DFT results

DFT-r2SCAN gives Sc4GaCBi (space group Cmcm) an interband ε2 (0.5 eV) of 26, an interband ε2 (0.75 eV) of 27, an interband ε2 (1 eV) of 21, an interband ε2 (1.25 eV) of 22, an interband ε2 (1.5 eV) of 24 and an interband ε2 (2 eV) of 13.

DFT-r2SCAN gives CaCoSi2 (space group P21/m) an elastic constant (C46) of -4.5 GPa.

r²SCAN+rVV10 predicts that K3TaPo2Se2 (space group Fmm2, orthorhombic) has a formation energy of -0.99 eV/atom.

r²SCAN+rVV10 gives the calcium zirconium bismuth antimonide Ca2Zr2BiSb (space group P4mm, tetragonal) a nearest neighbours (Zr–Sb) of 3.06 Å, a nearest neighbours (Zr–Bi) of 3.13 Å, a nearest neighbours (Ca–Bi) of 3.19 Å and a nearest neighbours (Ca–Sb) of 3.19 Å.

r²SCAN+U gives Cu2Fe3Sn(PO4)6 (space group P1, triclinic) a calculated least direct gap of 0.94 eV and a calculated band gap with spin-orbit coupling of 0.91 eV.

DFT-r2SCAN gives Ti4InGeC2 (space group P-6m2, hexagonal) an electrons per atom (filled shells, Ti 3d) of 2.8, a band centre from the Fermi level (filled shells, Ti 3d) of -2.50 eV, an electrons per atom (filled shells, In 5s) of 1.2, a band centre from the Fermi level (filled shells, In 5s) of -5.57 eV, an electrons per atom (filled shells, In 5p) of 2.3 and a band centre from the Fermi level (filled shells, In 5p) of -2.97 eV.

DFT-r2SCAN gives intermetallic ZrNiRhPd (space group Pmmm, orthorhombic) an interband ε2 (0.5 eV) of 18, an interband ε2 (0.75 eV) of 20, an interband ε2 (1 eV) of 21, an interband ε2 (1.25 eV) of 14, an interband ε2 (1.5 eV) of 16 and an interband ε2 (2 eV) of 32.

r²SCAN+rVV10 gives C4H4CdN4O6 (space group P21/c, monoclinic) a hole mass (at 24° from [101]) of 41 m_e.

r²SCAN shifted to the HSE06 gap gives the sodium iridium hydride Na2IrH5 (space group Pnma, orthorhombic) a refractive index at 589 nm (along a) of 2.08, a refractive index at 589 nm (along b) of 2.09 and a refractive index at 589 nm (along c) of 2.03.

DFT-r2SCAN gives MnIrCuGa (space group F-43m) an electrons per atom (filled shells, Ga 4s) of 1.3, a band centre from the Fermi level (filled shells, Ga 4s) of -7.78 eV, an electrons per atom (filled shells, Ga 4p) of 2.6 and a band centre from the Fermi level (filled shells, Ga 4p) of -4.30 eV.

r²SCAN+rVV10 gives Dy2S2ICl (space group Pmm2, orthorhombic) an electron mass within layers of 0.70 m_e, an electron density of states mass of 0.87 m_e, an effective density of conduction states at 300 K of 2.1e+19 per cm³, a distance to the next conduction band of 0.33 eV, a hole mass of 0.76 m_e and a hole mass within layers of 0.51 m_e.

DFT-r2SCAN gives moly disilicide (space group Pnma, orthorhombic) a mean Bader basin volume (Mo) of 14.8 Å³ and a mean Bader basin volume (Si) of 13.7 Å³.

DFT-r2SCAN predicts that the aluminum vanadium selenide AlV2Se4 (space group Fd-3m, cubic) has a density of 4.95 g/cm³.

DFT-r2SCAN predicts that HfTiNi2 (space group R-3m) has a formation energy of -0.39 eV/atom.

r²SCAN+rVV10 gives copper indium selenide (space group I-42m, tetragonal) an elastic constant (C11) of 41.6 GPa, an elastic constant (C12) of 33.3 GPa, an elastic constant (C13) of 16.0 GPa, an elastic constant (C33) of 36.9 GPa, an elastic constant (C44) of 7.6 GPa and an elastic constant (C66) of 36.8 GPa.

DFT-r2SCAN gives V2CoPd6 (space group Fmmm) a formation energy of -0.22 eV/atom.